Computed values

Q: What does rev-vdW-DF2//r2SCAN+rVV10 give for the reaction Al(N2H4)* + 3 F* → Al vacancy + AlF3(N2H4)(g) at a top Al atom (originally bonded to 3 F and 3 O) on F-terminated α-Al2O3(0001) (10.2 F/nm²) (reconstructed surface, 1.37 nm² cell) (remark: not checked against measurements; the surface has many rebuilt forms, and lower ones may exist)?
A: The desorption energy of the etching product is 4.84 eV.

Task: estimate the rev-vdW-DF2//r2SCAN+rVV10 result for the reaction Hf(dmae)2* + 2 F* → Hf vacancy + HfF2(dmae)2(g) (dmae = 2-dimethylaminoethoxide) at a top Hf atom (originally bonded to 6 F) on HfF4(100) (1.52 nm² cell) (remark: not checked against measurements; a state may be metastable).
Answer: desorption energy of the etching product 3.30 eV